First-principles data

Pb₇GdTh₈Cl₄₈ (P3̄, No. 147) by r²SCAN+rVV10 -> calculated density 4.32 g/cm3, energy relative to competing phases 102 meV atom⁻¹, cohesive energy 4.31 eV/atom, D(EF) 0.37 per eV per atom